[PBEsol+DMFT] Li2CrI4 (space group C2/m): maximum PM-phase persistent d-shell moment = 4.074 μB, largest instantaneous d-shell magnetic moment = 4.135 μB
[PET-OMAD-S (machine-learned potential)] Sn5SiGe6 (space group P3m1, trigonal): C44 = 22.56 GPa, Hill-averaged Poisson ratio = 0.287, Vickers hardness (empirical model) = 3.907 GPa, longitudinal sound velocity vl (polycrystalline) = 4.021 km s⁻¹, transverse sound velocity vt of the polycrystalline aggregate = 2.196 km s⁻¹, Debye temperature from elastic constants = 242.2 K
[hybrid DFT (HSE06)] wurtz-stannite copper zinc silicon sulfide, +1.5% strain along the [001] axis, no transverse cell relaxation: calculated minimum direct band gap = 2.638 eV, median of the optical transition energies = 7.349 eV [measured: unstrained Cu2ZnSiS4 (wurtz-stannite, Pmn21): smallest direct gap 3.32 eV (300 K)]
[rMS-RPBEl] Sc2S2Se (space group R-3m): average electron effective mass = 0.78 m0